DFT results

[ωB97M-V/C-PCM//B3LYP-D4] Si–H bond cleavage in SiH2(OH)-H by OH⁻ in aqueous solution, with 3 extra explicit water molecules and 1 M etchant, via an associative route (remark: this method missed its lab check): ΔG of the product complex vs. separated reactants (25 °C) = -94.2 kJ/mol
[DFT (r2SCAN)] zinc-blende GaP, O substitutional on P neighboring a H interstitial, charge +2, atom: Ga with 1 O at 2.06 Å and 3 P at 2.32 to 2.38 Å, 2.1 Å from the defect: ground-state q_Bader(Ga) = 0.97 e, Bader charge difference Δq of Ga (defective minus pristine crystal) = 0.17 e